DFT results

HfBr4 on TiN(111) with the next N layer replaced by a full layer of O, coverage 1.08 per nm², intact; r2SCAN+rVV10 (remark: an idealized termination); minimum nonbonded Br(ads)···Ti(surf) distance: 4.02 angstrom; maximum adsorption-induced Br–Hf bond length change: -0.003 angstrom